According to r²SCAN+rVV10, the band of the Si-H stretch of SiH bonded to three Si (5 modes per cell) at the reacting site before the step Si-H* + MoO2Cl2 → Si-MoO2Cl* + HCl on fully H-covered Si(110) surface (one terminal H per first-layer Si) (1.3 nm² surface cell) has a mean length of the stretching bonds of 1.495 Å and a Cartesian force constant between the bond's two atoms (along the bond) of 15.8 eV/Å².

At the r²SCAN+rVV10 level, the band of the symmetric N-C stretch of CH3 bonded to N (mixed with the rock of CH3 bonded to N; 2 modes per cell) at the reacting site before the step O-H* + O-Hf(C5H5)(NMe2)2* → (O)2Hf(C5H5)(NMe2)* + HNMe2 (earlier: HfCp(NMe2)3 binds at O-H and loses NMe2 as HNMe2) on SiO2 (amorphous, surface OH: 4.1 nm⁻²) (1.5 nm² surface cell) (remark: one small patch, and a learned potential made the glass) shows a mean length of the stretching bonds of 1.461 Å, a Cartesian force constant between the bond's two atoms (along the bond) of 18.8 eV/Å² and a share of the named motion in the band of 46 %.